Calculated properties

Ca2TeF2 in P-3m1, No. 164 (under biaxial strain of -0.5% in the (11-20) plane) was studied in DFT (PBEsol), where its mean electron mass equals 0.54 electron masses.
Within DFT (PBEsol), Sr2MgGeN in P21/m, No. 11 (remark: without LO-TO splitting) is found to have a top optical phonon of 496 cm⁻¹.
Cd3S2Te in Immm, No. 71 was studied in HSE06 hybrid DFT, where its calculated band gap equals 0.0 eV.
Within r2SCAN meta-GGA, RuCoNiCu2Al5 in Amm2, No. 38 (uniaxial strain ε = -3.6% along [001]) is found to have a net moment of 0.0 μB per atom.
ordered PbHf0.5Ti0.5O3 in P4/mmm, No. 123 (P4/mmm atomic arrangement with 33% mixed pairs) was studied in DD-RSH-CAM, where its calculated band gap equals 3.6 eV.
1T-ZrS2 was studied in rev-vdW-DF2, where its volume equals 22 Å³ per atom.
RbBr3 in R-3m, No. 166 was studied in MACE-MPA-0 (machine-learned potential), where its elastic constant C11 equals 9.28 GPa, its elastic constant C12 equals 7.43 GPa, its elastic constant C13 equals 7.89 GPa, its elastic constant C33 equals 14.68 GPa and its elastic constant C44 equals -0.77 GPa.
Within DFT (PBEsol), Ru3Ni in Pmm2, No. 25 is found to have a density of states within about 0.2 eV of the Fermi level of 1.004 states/eV per atom and a mean Fermi velocity of 3.565 10⁵ m/s.